First-principles data

## SiF3-SiH3 + ClO⁻ reaction in water (Si–Si bond oxidation, silicon cluster model), 3 more waters included explicitly, 1 mol dm⁻³ etchant, oxidation proceeds stepwise
DLPNO-CCSD(T)/CBS//B3LYP-D4 plus ωB97M-V/SMD solvation results
remark: this method missed its lab check; only the oxidant's O transfer was searched, and its Cl transfer may be much faster
overall free-energy barrier ΔG‡ (25 °C, largest climb from the reactants or any earlier minimum): 68.7 kJ/mol
common logarithm of the transition-state theory (TST) rate per bond per second in 1 molar etchant at 25 °C: 0.8

## reaction of the silicon oxynitride model cluster Si(OH)3-OSi(NH2)3 with HF and H3O⁺ in water to break the Si–O bond, 3 additional explicit water molecules, 1 M preassociated etchant, associative pathway
ωB97M-V/SMD//B3LYP-D4 results
remark: this method missed its lab check
overall free-energy barrier ΔG‡ (25 °C, largest climb from the reactants or any earlier minimum): 29.8 kJ/mol
base-10 logarithm of the per-bond Eyring rate in s⁻¹ at 25 °C and a pre-associated etchant concentration of 1 mol L⁻¹: 7.6

## the aqueous cleavage of the Si-O bond of Si(OSiH3)(OH)2-OSiH3 (a cluster model of SiO2) by water, 2 further explicit waters, in pure water, an alternative to the lowest path found, associative path
LC-ωPBE-D3(BJ)/SMD//B3LYP-D4 results
remark: this method missed its lab check
overall free-energy barrier ΔG‡ (25 °C, largest climb from the reactants or any earlier minimum): 94.2 kJ/mol

## the aqueous cleavage of the Si-O bond of Si(OH)3-OGe(OH)3 (a cluster model of SiGe's oxide) by H3PO4 with H3O⁺, 3 further explicit waters, etchant at 1 mol/L, its parts already together, a second alternative to the lowest path found, associative path
ωB97M-V/SMD//B3LYP-D4 results
remark: this method missed its lab check
overall free-energy barrier ΔG‡ (25 °C, largest climb from the reactants or any earlier minimum): 64.8 kJ/mol

## aqueous Al–Sb oxidation reaction between H2O2 and the AlCl2(H2O)–SbH2 molecular cluster model of AlSb, 3 more waters included explicitly, 1 mol dm⁻³ etchant, oxidation proceeds stepwise
ωB97M-V/C-PCM//B3LYP-D4 results
remark: this method missed its lab check; the metal has fewer neighbors than in many solids, so may react far more easily than its film; the metal may hold too few waters; ωB97M-V's barriers on metals are below measured ones
overall free-energy barrier ΔG‡ (25 °C, largest climb from the reactants or any earlier minimum): 34.1 kJ/mol
common logarithm of the transition-state theory (TST) rate per bond per second in 1 molar etchant at 25 °C: 6.8

## B-O bond breaking by aqueous HF etchant in a B(OH)2-OSi(OH)3 cluster model of BSG (borosilicate glass), A-type (associative) path, +1 explicit H2O, 1 M etchant
LC-ωPBE-D3(BJ)/SMD//B3LYP-D4 results
remark: this method missed its lab check
overall free-energy barrier ΔG‡ (25 °C, largest climb from the reactants or any earlier minimum): 69.2 kJ/mol
common logarithm of the transition-state theory (TST) rate per bond per second in 1 molar etchant at 25 °C: 0.7

## Si–O bond cleavage in water of the SiON model cluster Si(NH2)(OH)2–OSiH3 by HF with added H3PO4, 3 additional explicit water molecules, 1 M preassociated etchant, associative pathway
LC-ωPBE-D3(BJ)/SMD//B3LYP-D4 results
remark: this method missed its lab check; probably overstates the barrier, as another protonated group would leave first
ΔG‡ at 25 °C (maximum rise in G from the reactants or any prior on- or off-path minimum): 65.9 kJ/mol
base-10 logarithm of the per-bond Eyring rate in s⁻¹ at 25 °C and a pre-associated etchant concentration of 1 mol L⁻¹: 1.3

## H3PO4-assisted hydrolysis of the Si–N bond in the SiBN cluster model SiF3-NHBH2 in aqueous solution, 3 extra explicit H2O, [etchant] = 1 M, associative pathway
PBE0-D3(BJ)/SMD//B3LYP-D4 results
remark: this method missed its lab check; ωB97M-V's Si-N barriers are far below those from measured etch rates
overall free-energy barrier ΔG‡ (25 °C, largest climb from the reactants or any earlier minimum): 59.0 kJ/mol
common logarithm of the transition-state theory (TST) rate per bond per second in 1 molar etchant at 25 °C: 2.5

## aqueous-phase hydrolysis of the Si-O linkage by H3O⁺ in the Si(OH)3-OSi(OH)2F cluster representing SiO2, 3 additional explicit water molecules, 1 M etchant, associative pathway, not the lowest path found
ωB97M-V/C-PCM//B3LYP-D4 results
remark: this method missed its lab check; probably too high, as the hydronium must stay beside the bond
overall free-energy barrier ΔG‡ (25 °C, largest climb from the reactants or any earlier minimum): 112.7 kJ/mol

## wet-etch cleavage of the Si–O linkage of the Si cluster SiH(SiH3)2–OH by water in aqueous medium, model with 3 extra explicit waters, reacting associatively in pure water
LC-ωPBE-D3(BJ)/SMD//B3LYP-D4 results
remark: this method missed its lab check
overall free-energy barrier ΔG‡ (25 °C, largest climb from the reactants or any earlier minimum): 97.4 kJ/mol
log10 k (Eyring, per bond, k in s⁻¹, 25 °C, pure water): -4.3

## OH⁻-induced splitting of SiH2(GeH3)-GeH3 (SiGe model cluster) at its Si–Ge bond under aqueous conditions, 1 further explicit water, etchant at 1 mol/L, an alternative to the lowest path found, direct path with no adduct
ωB97M-V/C-PCM//B3LYP-D4 results
remark: this method missed its lab check; with so few waters the barrier may be far off; ωB97M-V's barriers for Ge and SiGe are far above those from measured etch rates
overall free-energy barrier ΔG‡ (25 °C, largest climb from the reactants or any earlier minimum): 31.7 kJ/mol

## Si-C scission in Si(OH)3-CH2F by H3O⁺-mediated hydrolysis in water, modelling a low-k film before or after plasma exposure, 3 extra explicit H2O, [etchant] = 1 M, associative pathway
r²SCAN-D4/SMD//B3LYP-D4 results
remark: this method missed its lab check; probably too high, as the hydronium must stay beside the bond
overall free-energy barrier ΔG‡ (25 °C, largest climb from the reactants or any earlier minimum): 176.3 kJ/mol
common logarithm of the transition-state theory (TST) rate per bond per second in 1 molar etchant at 25 °C: -18.1